| Compound | Space group | Case | Functional | Result |
|---|---|---|---|---|
| cubic Ge | Fd-3m | As_Ge at the perfect screw dislocation, Burgers vector 1/2⟨110⟩, line along ⟨110⟩, core structure: glide set, reconstructed with a double period, one defect per 16.1 Å of line | r2SCAN | shortest interatomic distance to As at the core in charge state 0 2.44 Å; Loewdin partial charge of the arsenic atom at the dislocation core, for overall defect charge 0 0.02 e; Hirshfeld μ(As), core site, charge state 0 0.07 μB; lowest-energy site to core center distance (q = 0) 1.0 Å; excess Voronoi volume, in the undecorated dislocation core, of the lowest-energy site for defect charge 0 5.3 % |
| cubic Si | Fd-3m | As_i at the 90° Shockley partial, Burgers vector 1/6⟨112⟩, line along ⟨110⟩, glide plane (111), core structure: glide set, with the double-period reconstruction, one defect per 15.4 Å of line | r2SCAN | nearest-neighbour distance of As in the bulk, charge state 0 2.26 Å; Löwdin atomic charge on As in the bulk (q = 0) -0.04 e; Hirshfeld moment on the As atom in the bulk crystal (q = 0) 0.35 μB; relaxation volume in the bulk, charge state 0 19.9 Å3 |